Task: estimate the r2SCAN+rVV10 result for a loss peak (mostly the O-H stretch of weakly hydrogen-bonded OH bonded to Si; the higher in wavenumber of 2 such) in the infrared difference spectrum (after less before, reacting groups only, field normal to the surface, 20 cm-1 line width) of the step O-Hf(C5H5)2Cl* + H2O → O-Hf(C5H5)2(OH)* + HCl (earlier: HfCp2Cl2 binds at O-H and loses Cl as HCl) on (101) surface of α-cristobalite SiO2 with 4.9 Q³ silanols/nm² (lateral cell size 1.6 nm²) (remark: not checked against measurements; the product may have lower forms).
Answer: magnitude of the negative IR difference peak per cell, as the intensity of one line of equal height 4.6 km/mol